Simulation summary

[r2SCAN] Ba3O9Sb2Sc (space group P-3m1): Sc-site Vzz = -0.29 ×10²¹ V/m², EFG asymmetry (Sc) = 0.00, magnitude of the Sc quadrupole coupling constant = 1.56 MHz, max. NQR freq. (Sc) = 0.334 MHz, Sb-site Vzz = -4.06 ×10²¹ V/m², EFG asymmetry (Sb) = 0.00